Compound & Symmetry & Theory & Remark & Result \\
\hline
ZnPbCs$_{2}$F$_{6}$ & Fm$\bar{3}$m, no. 225 & PBEsol & - & harmonic average of the effective mass of holes over crystal directions 0.859 m₀; Voigt–Reuss–Hill shear modulus 23.61 GPa; VRH Young's modulus 62.55 GPa; stiffness matrix element C11 101.4 GPa; stiffness matrix element C12 38.44 GPa \\
MgCaSF$_{2}$ & P4mm, no. 99 & r2SCAN & doubtful & harmonic average of the effective mass of holes over crystal directions 0.855 m₀ \\
LiBSnO$_{4}$ & I$\bar{4}$, no. 82 & r2SCAN & doubtful & harmonic average of the effective mass of holes over crystal directions 2.668 m₀ \\
BeSrSbH & P3m1, no. 156 & PBEsol & - & harmonic average of the effective mass of holes over crystal directions 0.628 m₀; Voigt–Reuss–Hill shear modulus 42.91 GPa; VRH Young's modulus 101.5 GPa; stiffness matrix element C11 131.2 GPa; stiffness matrix element C12 26.43 GPa \\